Calculated properties

GaNiTe2 in C2/m by r²SCAN+rVV10 => V/N 24.6 Å³ per atom
Nb3GaN6 in P-3m1 by r2SCAN => V/N 11.9 Å³ per atom
Sn2GeO4 in P2_1 by r²SCAN+rVV10 => V/N 15.0 Å³ per atom
Mg3La2N4 in I4/mmm by r2SCAN => V/N 17.5 Å³ per atom
VTiMg2N4 in I-4m2 by PBEsol => V/N 9.2 Å³ per atom
Ga2MgGeN4 in Pmn2_1 by r2SCAN => V/N 11.5 Å³ per atom
Au2GeMoO6 in P-4 by r2SCAN => V/N 14.0 Å³ per atom
In5Ge3 in P-4m2 by PBEsol => V/N 24.8 Å³ per atom